{"formula": "RbHgTlCl6", "sg": "P312", "case": "(11-20) surface, 10.2 Å film", "xc": "HISS", "computed minimum direct band gap [eV]": 3.938}
{"formula": "hexagonal MgPbSSe(112̄0) surface", "sg": "P6̄m2, no. 187", "case": "4.0 Å film", "xc": "HISS", "computed minimum direct band gap [eV]": 3.014}
{"formula": "Sb6S4Se2Te3", "sg": "Cm", "case": "sheet, 2 layers", "xc": "HSE06+D3(BJ)", "computed minimum direct band gap [eV]": 0.711, "hole effective mass (harmonic mean over directions) [m0]": 0.542}
{"formula": "orthorhombic bismuth cobaltate (BiCoO₃)", "sg": "Pnma, no. 62", "case": "(0 0 1) face, 10.6 Å film", "xc": "HSE12+SOC", "computed minimum direct band gap [eV]": 2.119}
{"formula": "orthorhombic K₂TlCl₃(0 0 1) surface", "sg": "Immm, no. 71", "case": "6.7 Å film", "xc": "HISS", "computed minimum direct band gap [eV]": 4.929}
{"formula": "hexagonal LiAuC₂(112̄0) surface", "sg": "P6̄m2, no. 187", "case": "16.9 Å film", "xc": "hybrid DFT (HSE06)", "computed minimum direct band gap [eV]": 2.068}
{"formula": "monoclinic Sc₂Bi₂Sb₂Te₉", "sg": "Cm, no. 8", "xc": "HSE06+D3(BJ)", "computed minimum direct band gap [eV]": 1.163}
{"formula": "monoclinic Ga₅AlP₄As₂(0 1 0) surface", "sg": "Cm, no. 8", "case": "11.7 Å film", "xc": "hybrid DFT (HSE06)", "computed minimum direct band gap [eV]": 2.254}
{"formula": "monoclinic LiPoO₂Br(0 0 1) surface", "sg": "P2₁/m, no. 11", "case": "7.2 Å film", "xc": "hybrid DFT (HSE06)", "computed minimum direct band gap [eV]": 2.924}
{"formula": "tetragonal Ag₂AlBO₄(1 0 0) surface", "sg": "I4̄, no. 82", "case": "9.6 Å film", "xc": "HSE12s", "computed minimum direct band gap [eV]": 2.932}
{"formula": "monoclinic bismuth vanadium tetraoxide (BiVO₄)", "sg": "C2, no. 5", "case": "(1 0 0) face, 6.3 Å film", "xc": "DFT (PBEsol)", "computed minimum direct band gap [eV]": 3.275}
{"formula": "Ag2Se", "sg": "Pnma", "xc": "hybrid DFT (HSE06)", "computed minimum direct band gap [eV]": 0.412, "experimental value": "Ag2Se (β, orthorhombic, P212121): band gap = 0.15 eV (bulk)"}
{"formula": "CuPS", "sg": "Pnma", "case": "(010) surface, 5.3 Å film", "xc": "hybrid DFT (HSE06)", "computed minimum direct band gap [eV]": 2.114}
{"formula": "BeZn₂Te₃", "case": "thin film exposing the (100) face, about 8 Å thick ({110} on the underlying cubic axes), with S for the outermost Te", "xc": "hybrid DFT (HSE06)", "computed minimum direct band gap [eV]": 2.374}
{"formula": "InBiSe2", "sg": "R-3m", "case": "(10-10) surface, 6.1 Å film", "xc": "HISS+SOC", "computed minimum direct band gap [eV]": 0.712}
{"formula": "tetragonal calcium wolframate (CaWO₄)", "sg": "I4₁/amd, no. 141", "case": "(1 0 0) face, 3.7 Å film", "xc": "hybrid DFT (HSE06)", "computed minimum direct band gap [eV]": 6.149}
{"formula": "rhombohedral CaLaAsSe(112̄0) surface", "sg": "R3m, no. 160", "case": "12.8 Å film", "xc": "optB88-vdW", "computed minimum direct band gap [eV]": 0.800}
{"formula": "tetragonal In₂SbBi(1 1 0) surface", "sg": "I4̄2d, no. 122", "case": "7.0 Å film", "xc": "hybrid DFT (HSE06)", "computed minimum direct band gap [eV]": 0.736}
{"formula": "monoclinic ScSeS(0 0 1) surface", "sg": "C2/m, no. 12", "case": "10.1 Å film", "xc": "hybrid DFT (HSE06)", "computed minimum direct band gap [eV]": 2.067}
{"formula": "monoclinic sodium hexafluoroscandate (Na₃ScF₆)", "sg": "P2₁/c, no. 14", "case": "(0 0 1) face, 8.1 Å film", "xc": "hybrid DFT (HSE06)", "computed minimum direct band gap [eV]": 8.247}
{"formula": "AuBiO₂", "case": "thin film exposing the (001) face, about 12 Å thick (on the ordered crystal's own axes), with Sb for the outermost Bi", "xc": "hybrid DFT (HSE06)", "computed minimum direct band gap [eV]": 2.726}
{"formula": "rhombohedral ordered InP₀.₇₅As₀.₂₅", "sg": "R3m, no. 160", "xc": "DFT (r2SCAN)", "computed minimum direct band gap [eV]": 0.676}
{"formula": "anti-B-sesquioxide-type trimagnesium dinitride", "sg": "C2/m, no. 12", "xc": "HISS", "computed minimum direct band gap [eV]": 3.483, "experimental value": "Mg3N2 (anti-bixbyite, Ia-3): band gap = 2.8 eV"}
{"formula": "trigonal KTlAu₂Te₂(112̄0) surface", "sg": "P3̄m1, no. 164", "case": "11.6 Å film", "xc": "hybrid DFT (HSE06)", "computed minimum direct band gap [eV]": 1.412}